First-principles data

crystal, case, functional, Bader net atomic charge of the reacting Ru at the saddle point [e], Bader net atomic charge of the reacting C at the saddle point [e], Bader net atomic charge of the reacting H at the saddle point [e]
clean Ru(0001) surface, "reaction Ru(cymene)(chd) → C16H21Ru* + H* (by C-H scission; Ru(cymene)(chd) = (1,3-cyclohexadiene)(p-cymene)ruthenium) at a full inhibitor layer of bis(dimethylamino)dimethylsilane (bound by SiMe2(NMe2)2 → SiC6H17N2* + ½ H2; 1.9 per nm²), less one molecule per cell,, A = 1.57 nm² per cell", r2SCAN+rVV10, 0.10, -0.27, -0.06